Simulation summary

We ran LAK ΔSCF on r2SCAN geometries on a Ga atom (neighbours O at 1.83, 1.84 and 1.84 Å; H at 1.71 Å; nearest metal Ga at 3.06 Å; 1.71 Å from the defect) at an O vacancy holding two H (charge +2; as one H on metal and a hydroxyl; the missing O was bonded to 2 Ga and 1 Zn; nearest metals Ga at 1.8 Å, Ga at 1.9 Å, Zn at 2.5 Å, Zn at 3.9 Å and Ga at 3.9 Å) in amorphous InGaZnO4 (remark: not checked against measurements; a learned potential made the glass; without the cell's charged background, about 0.2 eV higher per unit of positive charge) and found that its EB(Ga 2p) − ⟨EB(Ga 2p, defect-free film)⟩ is 0.67 eV.